{"formula": "In2AlP2As", "sg": "P3m1, trigonal", "xc": "r2SCAN", "formation energy [eV per atom]": -0.46}